DFT results

Formula, Space group, Method, Volume [Å³ per atom]
InLaS₃, Pnma, r2SCAN+rVV10, 21.9